r²SCAN predicts that wurtzite AlN has a lowest q = 0 optical phonon frequency ν_opt (minus sign if imaginary) of 249.9 cm-1. rev-vdW-DF2 predicts that PbBeS2 (space group P3m1) has a cell volume per atom of 21.5 A^3/atom. r²SCAN gives Ba1 Mn1 Sb2 (space group I4/mmm) (external pressure of 4 GPa) a volume change of -8.130 %. PW91 predicts that KAgCl2 (space group P-3m1) has a calculated bandgap energy of 2.75 eV.